Task: estimate the r2SCAN result for the (101̄0) facet of W₂Nb (P3̄m1) (3.9 Å thick film).
Answer: density of electronic states g(E) within roughly 0.2 eV on either side of the Fermi level 1.027 states/eV per atom

Q: What does r2SCAN give for the (112̄0) facet of hexagonal close-packed Sn (10.1 Å thick film) (remark: doubtful)?
A: The density of electronic states g(E) within roughly 0.2 eV on either side of the Fermi level is 0.554 states/eV per atom.

Q: What does r2SCAN+D3(BJ) give for the (110) facet of HgCu₂SiSe₂Te₂ (Fmm2) (14.8 Å thick film)?
A: The density of electronic states g(E) within roughly 0.2 eV on either side of the Fermi level is 0.552 states/eV per atom.

Q: What does r2SCAN give for the (110) facet of NiMg₅ (P4/mmm) (8.8 Å thick film)?
A: The density of electronic states g(E) within roughly 0.2 eV on either side of the Fermi level is 0.525 states/eV per atom.

Task: estimate the r2SCAN result for Sc₄Y₅Mg (P4/mmm).
Answer: density of electronic states g(E) within roughly 0.2 eV on either side of the Fermi level 1.591 states/eV per atom

Q: What does PBEsol give for Ag₃Zr₂ (P4/nmm)?
A: The density of electronic states g(E) within roughly 0.2 eV on either side of the Fermi level is 0.630 states/eV per atom, the modulus of rigidity (Hill average) is 42.11 GPa, the Hill Young's modulus EH is 113.7 GPa, the elastic constant C11 is 145.7 GPa, the elastic constant C12 is 127.3 GPa and the elastic constant C13 is 101.7 GPa.

Task: estimate the HSE06 result for the (101̄0) facet of In₂Hf₄BN (P3̄m1) (14.4 Å thick film).
Answer: density of electronic states g(E) within roughly 0.2 eV on either side of the Fermi level 0.382 states/eV per atom

Q: What does LDA give for the (001) surface of RhPt2 (I41/amd) (5.8 Å film)?
A: The density of electronic states g(E) within roughly 0.2 eV on either side of the Fermi level is 1.991 states/eV per atom.

Q: What does optB86b-vdW give for tetrataenite (FeNi)?
A: The density of electronic states g(E) within roughly 0.2 eV on either side of the Fermi level is 0.654 states/eV per atom, the average electron speed at the Fermi level is 4.469 10⁵ m/s, the spin polarization near the Fermi level is -31.91 % and the largest on-site spin moment is 2.528 μB.
When Fe0.5Ni0.5 (alloy, Fm-3m) is measured, the ordered moment is 2.54 μB (single crystal, for Fe, 300 K, disordered, neutron scattering).

Task: estimate the PBEsol result for the (0001) surface of Ti6Sn2O (P-3m1) (18.9 Å film).
Answer: density of electronic states g(E) within roughly 0.2 eV on either side of the Fermi level 1.125 states/eV per atom

Task: estimate the PBEsol result for the (100) surface of NiIn2 (Fddd) (7.9 Å film).
Answer: density of electronic states g(E) within roughly 0.2 eV on either side of the Fermi level 0.514 states/eV per atom

Q: What does BEEF-vdW give for Al₂MoZr₃N₂ (P3m1)?
A: The density of electronic states g(E) within roughly 0.2 eV on either side of the Fermi level is 0.395 states/eV per atom.

Q: What does r2SCAN give for the (100) facet of Ni₂Fe₃ (Pmna) (8.0 Å thick film)?
A: The density of electronic states g(E) within roughly 0.2 eV on either side of the Fermi level is 0.859 states/eV per atom, the spin polarization near the Fermi level is -69.17 % and the largest on-site spin moment is 2.941 μB.

Q: What does r2SCAN give for the (100) facet of NiLaGe (P4/nmm) (4.2 Å thick film)?
A: The density of electronic states g(E) within roughly 0.2 eV on either side of the Fermi level is 1.011 states/eV per atom.

Task: estimate the r2SCAN result for the (010) surface of IrBiSe (P21/c) (9.5 Å film).
Answer: density of electronic states g(E) within roughly 0.2 eV on either side of the Fermi level 0.597 states/eV per atom

Task: estimate the PBEsol result for the (101̄0) facet of Al₃CuY₂ (P6₃/mmc) (4.8 Å thick film).
Answer: density of electronic states g(E) within roughly 0.2 eV on either side of the Fermi level 0.964 states/eV per atom

Q: What does r2SCAN give for the (112̄0) facet of Au₂SbTe (R3̄m) (8.1 Å thick film) (remark: doubtful)?
A: The density of electronic states g(E) within roughly 0.2 eV on either side of the Fermi level is 0.504 states/eV per atom.

Q: What does HSE06 give for a film, in (110) orientation, of Pd₄Nb₅As₄ (thickness ≈ 7 Å, Pt substituted for the outermost Pd)?
A: The density of electronic states g(E) within roughly 0.2 eV on either side of the Fermi level is 0.347 states/eV per atom.

Q: What does r2SCAN give for the (100) facet of Cu₇Ag₂ (C2/m) (5.2 Å thick film)?
A: The density of electronic states g(E) within roughly 0.2 eV on either side of the Fermi level is 0.315 states/eV per atom.

Task: estimate the TASK result for the (010) facet of Au₆Pd₂Cr (C2/m) (7.9 Å thick film) (remark: not the ground state).
Answer: density of electronic states g(E) within roughly 0.2 eV on either side of the Fermi level 0.315 states/eV per atom, spin polarization near the Fermi level 29.75 % and largest on-site spin moment 4.251 μB

Q: What does r2SCAN give for a film, in (100) orientation, of Al₂Au₂Sr (thickness: approx. 9 Å, indexing: ordered cell, substitution: Ge for outermost Al) (remark: doubtful)?
A: The density of electronic states g(E) within roughly 0.2 eV on either side of the Fermi level is 0.502 states/eV per atom.

Q: What does r2SCAN+D3(BJ)+SOC give for Y5Ag (P4/mmm)?
A: The density of electronic states g(E) within roughly 0.2 eV on either side of the Fermi level is 1.477 states/eV per atom.

Task: estimate the HSE06 result for GaCa₂Sr (P4/mmm).
Answer: density of electronic states g(E) within roughly 0.2 eV on either side of the Fermi level 0.657 states/eV per atom

Task: estimate the r2SCAN result for the (112̄0) facet of AuMgBa₂ (R3m) (9.5 Å thick film).
Answer: density of electronic states g(E) within roughly 0.2 eV on either side of the Fermi level 0.870 states/eV per atom